{"formula": "gaseous CoH(OSiH2OSiH2OH)Cp(CO)", "xc": "ωB97X-D3(BJ)", "net dipole moment [D]": 6.04}
{"formula": "Mo", "sg": "Im-3m", "case": "Fe on Mo's site at the top of the slip by 1/2[1-11] on (110)", "xc": "DFT (r2SCAN)", "remark": "not checked against measurements", "segregation energy at the site closest to the fault plane (negative = bound) [eV]": -0.393, "change in fault energy per 1% of sites, estimated for a dilute random solid solution [mJ/m²]": -18.3}
{"formula": "gas-phase reaction B(iBu)Cl2 → BHCl2 + Me2C=CH2", "xc": "PBE0-D3(BJ)", "absolute wavenumber of the transition state's imaginary normal mode [1/cm]": 351, "length of the C-H bond being cleaved at the first-order saddle point [Å]": 1.811, "length of the B-C bond being cleaved at the first-order saddle point [Å]": 1.725, "r‡(B···H), forming [Å]": 1.230}
{"formula": "Si-substituted InGaZnO4 (R3m, 25% of the Zn sublattice, 3.1×10²¹ cm⁻³)", "case": "crystal with Ga and Zn in separate layers, periodic array of neutral dopants, at the undoped r2SCAN lattice, no spin-orbit coupling", "xc": "LAK on r²SCAN geometries", "remark": "not checked against measurements", "EF relative to the CB edge (undoped host, equal number of excess electrons, jellium countercharge) [eV]": 2.691}